At the ωB97X-D3(BJ) level, the product complex of the vapor-phase ligand redistribution Al(CH3)2Cl + BBr3 → Al(CH3)BrCl + BBr2CH3 (singlet) shows a B-C distance (bond that the reaction forms) of 1.57 Å and a B-C Mayer bond order (bond that the reaction forms) of 1.31.
At the RPBE on r2SCAN geometries level, the recoil ejection of H from the surface of copper (111) (clean starting surface, added hydrogen coverage 13.7 nm⁻²) (kick along the outward normal to the H atom, which has 3 H-Cu bonds to the surface and is outermost, 0.66 nm² cell at 0 K) (remark: the same calculation in r2SCAN missed its lab check on differences between elements' cohesive energies) shows a frozen-atom removal energy (to take neutral H far away with every atom frozen) of 2.34 eV.
According to r2SCAN+rVV10, the reaction NH* → N* + H* (decomposition of an adsorbed fragment; the group's H moves to a surface Ge atom that is two bonds from its site) bridging the two atoms of one dimer (Ge and Ge) on otherwise bare Ge(001)-(2×1) (2.56 nm² cell) (remark: this method missed its lab check on barriers; a state with two lone dangling bonds may have a lower, spin-polarized form; other bonds change too; the forward barrier counts from a state in which a bond has already changed; the surface rearranged as it relaxed) has an activation barrier (from the start of the path) of 2.16 eV and a reverse barrier of 1.08 eV.
According to r2SCAN+rVV10, 8-formula-unit perovskite SrZrO3 cell containing 2 K substituted for Sr and 1 vacant O site (lowest arrangement found, stress-free, space group Pm, pseudocubic axes a ≤ b ≤ c) (remark: this method missed its lab check; the cell is polar, so this may be a frozen ferroelectric's response) has a soft-mode frequency along a of 77 cm-1, a soft-mode frequency along b of 86 cm-1, a soft-mode frequency along c of 104 cm-1, a soft-mode share of the ionic permittivity along a of 0.12, a soft-mode share of the ionic permittivity along b of 0.16 and a soft-mode share of the ionic permittivity along c of 0.10.
According to rev-vdW-DF2, the band of the Hf-O stretch of O bonded to two Hf (mixed with the antisymmetric Hf-O stretch of O bonded to three Hf; skeletal bend at Hf bonded to Cl and four O; one mode per cell) at the reacting site after the step O-H* + (O)2HfCl2* → (O)3HfCl* + HCl (earlier: HfCl4 binds at O-H and loses Cl as HCl, then the grafted group loses Cl as HCl to another O-H; one surface proton had also moved) on hydroxylated m-HfO2(001) with 7.6 bridging OH/nm² (1.1 nm² cell) (remark: such values missed their lab check in r2SCAN+rVV10; the product may have lower forms; less sure, as it couples to atoms that were held) has a harmonic wavenumber of 541 cm-1.
At the PBEsol ΔSCF on r2SCAN+rVV10 geometries level, a surface O atom (bonded to Si, and to Cu of the adsorbate; 0.2 Å below the adsorbate-free surface's top heavy atom) beside the adsorbed product of the step O-H* + Cu(hfac)2 → O-Cu(hfac)* + Hhfac on α-cristobalite SiO2(101) with 4.9 single silanols per nm² (coverage 0.61 per nm²) (remark: its lab check passed, but had no case like this; the product may have lower forms) shows a core-level O 1s binding energy (from the vacuum level of the adsorbate-free surface, calibrated to one measured line) of 536.38 eV and a core-level O 1s binding-energy shift (relative to the substrate's own line) of -1.56 eV.
At the r2SCAN-D4//ωB97X-D3(BJ) level, the entrance-channel complex of the gas-phase Al(NH2)2F + NH3 → Al(NH2)3 + HF protolysis (singlet) (remark: not checked against measurements) shows an enthalpy at 298 K relative to the separated reactants of -103.4 kJ/mol.
At the rev-vdW-DF2 level, the dissociation of adsorbed Si2Cl6 into adsorbed SiCl2SiCl3 and Cl on the Si-terminated C54-TiSi2(111) surface precovered with 1.7 C6H6/nm² (1.82 nm² cell) shows a Si-Cl distance in the transition state (breaking bond) of 2.18 Å, a magnitude of the transition state's imaginary frequency (rigid slab) of 65 cm-1, a net Bader charge on the adsorbate in the transition state of -0.39 e and a zero-point correction to the forward barrier of -0.02 eV.
At the DFT-PBEsol level, a supported In_3 cluster on θ-TaN(0001) terminated by a complete NH layer at the next N positions (unreacted with the surface) (remark: the same calculation in r2SCAN+rVV10 missed its lab check; an idealized termination) shows an energy of the heaped or upright form less the flat-lying form of 0.21 eV.
According to r2SCAN+rVV10, a gain peak (mostly the antisymmetric deformation of CH3 bonded to Si; the 2nd highest in wavenumber of 3 such) in the infrared difference spectrum (after less before, reacting groups only, field normal to the surface, 20 cm-1 line width) of the step SiMe3Cl → SiMe3* + Cl* on Al2O3(0001) (α phase, bare surface) (1.4 nm² cell) (remark: not checked against measurements; other bonds also changed, which the equation doesn't show; the product may have lower forms) has an infrared intensity gained (per cell, as that of one line of the same height) of 4.9 km/mol.
According to PBEsol ΔSCF on HSE06 geometries, a Si atom (bonded to 3 Si at 2.35 to 2.49 Å; 2.1 Å from the defect's centre; 0.6 Å into the Si from the interface) at a Si vacancy (charge 0; 2.0 Å into the Si from the interface) in a stack of coherent Si0.5Ge0.5/Si(001) heterostructure with Si0.5Ge0.5 strained to the substrate (remark: atoms' shifts narrowly missed their lab check; one small model of the interface; the frozen core made Si's shifts 12% too large in test molecules; includes this model's interface dipole) has a core-level Si 2p binding-energy shift (relative to the mean line inside the Si0.5Ge0.5 without the defect) of -0.22 eV, an initial-state part of the Si 2p shift (relative to the mean line inside the Si0.5Ge0.5 without the defect) of 0.26 eV and a final-state (screening) part of the Si 2p shift (relative to the mean line inside the Si0.5Ge0.5 without the defect) of -0.48 eV.
At the PBEsol ΔSCF on r2SCAN+rVV10 geometries level, an O atom (bonded to H and C; donating an H bond to O) of intact adsorbed EtCOOH on O-covered Ir(111) (0.25 ML, fcc sites, 2×2) (coverage 0.98 per nm²) (remark: not checked against measurements; at best metastable, as a reacted form is lower) shows a core-level O 1s binding-energy shift (relative to O bonded to H and C in gaseous EtCOOH, after adding the adsorbate-free surface's work function) of -1.16 eV.
According to G0W0@ωB97X-D3(BJ)//ωB97X-D3(BJ), gaseous SnF (name: tin monofluoride) (remark: not checked against measurements) has a binding energy of occupied level 1 (counted from the highest, with levels of like energy grouped) of 7.2 eV, a binding energy of occupied level 2 (counted from the highest, with levels of like energy grouped) of 11.7 eV, a binding energy of occupied level 3 (counted from the highest, with levels of like energy grouped) of 12.4 eV, a binding energy of occupied level 4 (counted from the highest, with levels of like energy grouped) of 13.6 eV, a binding energy of occupied level 5 (counted from the highest, with levels of like energy grouped) of 13.9 eV and a binding energy of occupied level 6 (counted from the highest, with levels of like energy grouped) of 15.8 eV.
At the HSE06 on r2SCAN geometries level, a Ga atom (bonded to 3 O and 1 H; to 4 O without the defect; 1.76 Å from the defect) at an O vacancy holding one H (charge +1; as H on metal; the missing O was bonded to 1 In and 2 Ga; nearest metals Ga at 1.8 Å, Ga at 1.9 Å, In at 2.4 Å, Ga at 3.2 Å and Ga at 3.5 Å) in amorphous In-Ga-Zn oxide (In:Ga:Zn = 1:4:1) (remark: such values missed their lab check; a learned potential made the glass) shows a quadrupole coupling C_Q of ⁷¹Ga of 25.3 MHz.
At the DFT-r2SCAN level, rhenium in place of an tungsten atom in amorphous Ta40W35Si25 (mean over sites) (remark: a learned potential made the glass) shows a Bader charge of Re of -1.03 e, a Bader volume of Re of 19.4 Å³, a magnetic moment of Re of 0 μB and a distance from Re to its nearest atom of 2.46 Å.
At the DFT-r2SCAN level, a Pt atom (bonded to 1 N at 2.04 Å and 7 Pt at 2.66 to 2.96 Å; bonded to the added N; in the electrode's outer plane) at interstitial N (1.2 Å outside the electrode's outer plane) in a stack of Pt(111)/m-HfO2(010)/Pt(111) MIM stack (remark: one small model of the interface) shows a Bader charge of Pt (ground state) of 0.09 e.